r²SCAN predicts that Fe3PdN (Pm-3m) has a real relative permittivity (n² − k²) at 633 nm of 4.1 and an Im(ε) at 633 nm of 16.
r2SCAN+rVV10 gives Y8CTe3Se3 (R-3m) a real relative permittivity (n² − k²) at 633 nm of -0.84 and an Im(ε) at 633 nm of 8.8.
r²SCAN gives LiScPtIn (F-43m) a real relative permittivity (n² − k²) at 633 nm of 21 and an Im(ε) at 633 nm of 7.1.
r2SCAN+rVV10 gives Ba2PdBi5 (I4mm) a real relative permittivity (n² − k²) at 633 nm of -7.4 and an Im(ε) at 633 nm of 15.
r²SCAN predicts that La2Ir4PdGe3 (P-4m2) has a real relative permittivity (n² − k²) at 633 nm of 0.11 and an Im(ε) at 633 nm of 19.
r²SCAN gives Pr2MgGe2 (P4/mbm) a real relative permittivity (n² − k²) at 633 nm of 12 and an Im(ε) at 633 nm of 19.
r²SCAN predicts that Sr2Rh3CuGa4 (P-4m2) has a real relative permittivity (n² − k²) at 633 nm of -7.8 and an Im(ε) at 633 nm of 14.
r²SCAN predicts that Zr2Al (I4/mcm) has a real relative permittivity (n² − k²) at 633 nm of 3.2 and an Im(ε) at 633 nm of 19.
r²SCAN predicts that Zr6PdSb2 (P-62m) has a real relative permittivity (n² − k²) at 633 nm of 2.6 and an Im(ε) at 633 nm of 21.
r²SCAN gives Pt3Al (P4/mbm) a real relative permittivity (n² − k²) at 633 nm of 4.7 and an Im(ε) at 633 nm of 31.
r²SCAN gives La4Ag3Si (P4/mmm) a real relative permittivity (n² − k²) at 633 nm of 0.19 and an Im(ε) at 633 nm of 16.
r²SCAN gives Ca2Ir2In3 (C2/m) a real relative permittivity (n² − k²) at 633 nm of -2.7 and an Im(ε) at 633 nm of 13.
r²SCAN gives SrAg6Au6 (Immm) a real relative permittivity (n² − k²) at 633 nm of -14 and an Im(ε) at 633 nm of 8.1.
r²SCAN predicts that ScNiRhSn (F-43m) has a real relative permittivity (n² − k²) at 633 nm of 4.7 and an Im(ε) at 633 nm of 14.
r²SCAN gives Fe4Rh5Pt (P4/mmm) a real relative permittivity (n² − k²) at 633 nm of 1.4 and an Im(ε) at 633 nm of 28.
r²SCAN predicts that Zr3AgN (Cmcm) has a real relative permittivity (n² − k²) at 633 nm of -0.51 and an Im(ε) at 633 nm of 22.
r²SCAN gives Mg2Ir3Ga2 (R-3m) a real relative permittivity (n² − k²) at 633 nm of -9.5 and an Im(ε) at 633 nm of 19.
r²SCAN gives CaY3S4 (Pmmm) a real relative permittivity (n² − k²) at 633 nm of -5.5 and an Im(ε) at 633 nm of 2.3.
r²SCAN gives Y2Zn3Al (Fmmm) a real relative permittivity (n² − k²) at 633 nm of -5.7 and an Im(ε) at 633 nm of 11.
r²SCAN predicts that Au2AgGa (P4/mmm) has a real relative permittivity (n² − k²) at 633 nm of -16 and an Im(ε) at 633 nm of 15.
r2SCAN+rVV10 gives Ba3Zn2As4 (C2/m) a real relative permittivity (n² − k²) at 633 nm of 15 and an Im(ε) at 633 nm of 4.2.
r²SCAN predicts that HfIrPtCu (Pmmm) has a real relative permittivity (n² − k²) at 633 nm of 17 and an Im(ε) at 633 nm of 36.
r²SCAN gives BaLa3Ru (Pmmm) a real relative permittivity (n² − k²) at 633 nm of -1.6 and an Im(ε) at 633 nm of 17.
r²SCAN predicts that Ti2VRh (P4/mmm) has a real relative permittivity (n² − k²) at 633 nm of -1.4 and an Im(ε) at 633 nm of 23.